DFT results

* (211)-oriented C16 Zr2Fe surface, Fe-terminated, with Zr beneath: r²SCAN outward displacement of the outermost Fe atoms relative to the slab centre -0.05 angstrom
* (10-2)-oriented SrInTaO5 surface (space group C2/c, #15), O-terminated, with O and SrInTaO beneath: r²SCAN outward displacement of the outermost O atoms relative to the slab centre 0.18 angstrom
* (010)-oriented BaZnTe2O7 surface (space group Ama2, #40), Ba-terminated, with 2 O beneath: r²SCAN outward displacement of the outermost Ba atoms relative to the slab centre -0.51 angstrom
* (201)-oriented NiGeO3 surface (space group Pmma, #51), O-terminated, with O and O beneath: r²SCAN+U outward displacement of the outermost O atoms relative to the slab centre -0.17 angstrom
* (0001)-oriented YRh3B2 surface (space group P6/mmm, #191), terminated by half a plane of YB2, with 3 Rh beneath: r²SCAN outward displacement of the outermost Y atoms relative to the slab centre -0.04 angstrom, outward displacement of the outermost B atoms relative to the slab centre -0.37 angstrom
* Mo3Si4 (space group I4/mmm), (101) surface, ending in Si over Mo, Si, Mo, Si and Mo: r²SCAN outward displacement of the outermost Si atoms relative to the slab centre -0.16 angstrom
* (10-10)-oriented La6NiGa2 surface (space group P-62m, #189), La-terminated, with Ga beneath: r²SCAN outward displacement of the outermost La atoms relative to the slab centre 0.08 angstrom
* (110)-oriented CaC2-type barium peroxide surface, BaO2-terminated, with BaO2 beneath: r²SCAN outward displacement of the outermost O atoms relative to the slab centre -0.06 angstrom, outward displacement of the outermost Ba atoms relative to the slab centre -0.06 angstrom
* (010)-oriented TbNiAl2 surface (space group Cmcm, #63), Tb-terminated, with 2 Al beneath: r²SCAN outward displacement of the outermost Tb atoms relative to the slab centre -0.18 angstrom
* TaCo3 (space group R-3m), (10-11) surface, ending in half a plane of Co over 2 Co and Co: r²SCAN outward displacement of the outermost Co atoms relative to the slab centre -0.07 angstrom
* La2RuRh3P4 (space group P-4m2), (112) surface, ending in Rh over P: r²SCAN outward displacement of the outermost Rh atoms relative to the slab centre -0.17 angstrom
* (20-1)-oriented (NH4)3Ga2(PO4)3 surface (space group C2/c, #15), O-terminated, with O, O and 3 H beneath: r²SCAN outward displacement of the outermost O atoms relative to the slab centre -0.06 angstrom
* (210)-oriented TaNiP surface (space group Pnma, #62), P-terminated, with Ta beneath: r²SCAN outward displacement of the outermost P atoms relative to the slab centre 0.03 angstrom
* (001)-oriented Ba2Cd2Sb3 surface (space group C2/m, #12), Ba-terminated, with Sb beneath: r²SCAN+rVV10 outward displacement of the outermost Ba atoms relative to the slab centre -0.18 angstrom
* TbCo4B4 (space group P42/nmc), (101) surface, ending in half a plane of Tb2B2 over Co: r²SCAN outward displacement of the outermost Tb atoms relative to the slab centre 0.05 angstrom, outward displacement of the outermost B atoms relative to the slab centre -0.24 angstrom
* (100)-oriented Ag3SnP7 surface (space group P21/m, #11), Ag2Sn-terminated, with 3 P beneath: r²SCAN outward displacement of the outermost Sn atoms relative to the slab centre -0.33 angstrom, outward displacement of the outermost Ag atoms relative to the slab centre -0.39 angstrom
* (10-11)-oriented MgB surface (space group R-3m, #166), Mg-terminated, with B beneath: r²SCAN outward displacement of the outermost Mg atoms relative to the slab centre 0.85 angstrom
* (100)-oriented Tl2MnF5·H2O surface (space group Cmcm, #63), Tl-terminated, with F beneath: r²SCAN+U+rVV10 outward displacement of the outermost Tl atoms relative to the slab centre -0.10 angstrom
* (101)-oriented Ca2As surface (space group I4/mmm, #139), terminated by half a plane of Ca, with Ca and As beneath: r²SCAN+rVV10 outward displacement of the outermost Ca atoms relative to the slab centre 0.44 angstrom
* LaAsO3 (space group P21/m), (10-1) surface, ending in As over 2 O: r²SCAN outward displacement of the outermost As atoms relative to the slab centre 0.20 angstrom
* (101)-oriented Ag2PdF6 surface (space group P42/mnm, #136), AgF-terminated, with F beneath: r²SCAN outward displacement of the outermost F atoms relative to the slab centre -0.25 angstrom, outward displacement of the outermost Ag atoms relative to the slab centre -0.37 angstrom
* (100)-oriented Co9Si4B2 surface (space group I-42m, #121), terminated by 2 Co, with 2 Si beneath: r²SCAN outward displacement of the outermost Co atoms relative to the slab centre -0.11 angstrom
* (010)-oriented alpha-magnesium pyrovanadate surface, terminated by O (out of MgO5), with V, O, MgO4 (out of MgO5) and Mg beneath: r²SCAN outward displacement of the outermost O atoms relative to the slab centre 0.34 angstrom
* AgC6F5 (pentafluorophenylsilver) (space group Cmcm, #63), (310)-oriented surface, terminated by F (out of C2F2), with F (out of C2F2), C, CF (out of C2F), F, C (out of C2F), F, C2F (out of C2F2), C, 2 Ag, C, C2F (out of C2F2) and C beneath: r²SCAN+rVV10 outward displacement of the outermost F atoms relative to the slab centre 0.01 angstrom